* Ge in place of one Cu atom 3.5 Å below the Al-terminated θ-CuAl2(001) surface: rev-vdW-DF2 perpendicular height of germanium measured from the outermost atoms of the clean surface -3.33 Å, off-center displacement of Ge 0.13 Å, shortest Ge–Cu distance 2.49 Å, shortest Ge–Al distance 2.67 Å, partial charge on Ge from Bader analysis -1.64 e, maximum host-atom displacement 0.25 Å
* Ge substituting for one Ru atom at a depth of 2.3 Å in Ru(10-11): rev-vdW-DF2 perpendicular height of germanium measured from the outermost atoms of the clean surface -2.30 Å, off-center displacement of Ge 0.03 Å, shortest Ge–Ru distance 2.61 Å, partial charge on Ge from Bader analysis 0.33 e, maximum host-atom displacement 0.05 Å
* Al-terminated γ-TiAl(110) with one Al atom replaced by Ge at a depth of 5.5 Å, indices of the four-atom cell: rev-vdW-DF2 perpendicular height of germanium measured from the outermost atoms of the clean surface -5.55 Å, off-center displacement of Ge 0.00 Å, shortest Ge–Al distance 2.81 Å, shortest Ge–Ti distance 2.81 Å, partial charge on Ge from Bader analysis -1.52 e, maximum host-atom displacement 0.03 Å
* Ge_Al in Al3Ta(110) (Al termination, depth 5.3 Å): rev-vdW-DF2 perpendicular height of germanium measured from the outermost atoms of the clean surface -5.33 Å, off-center displacement of Ge 0.01 Å, shortest Ge–Al distance 2.71 Å, shortest Ge–Ta distance 2.84 Å, partial charge on Ge from Bader analysis -1.17 e, maximum host-atom displacement 0.06 Å